Simulation summary

ZrCl₄/Ta(110), clean surface, coverage 0.81 per nm², intact by rev-vdW-DF2 (remark: partly dissociated, with a bond stretched by over 18%) => shortest interfacial Zr-Ta bond, adsorbate Zr to substrate Ta 2.43 Å